| Formula | Case | Theory | Remark | per-cell infrared absorption intensity summed over x and y in the surface plane [km/mol] |
|---|---|---|---|---|
| Q³ α-cristobalite SiO2(101) surface (4.9 SiOH nm⁻²) | band of the O-H stretch of weakly hydrogen-bonded OH bonded to Si (the higher in wavenumber of 2 such; one mode per cell) at the reacting site after the step O-H* + BCl3 → O-BCl2* + HCl, 1.6 nm² cell | GGA-PBEsol | not checked against measurements; the product may have lower forms; rough, from few k-points | 410 |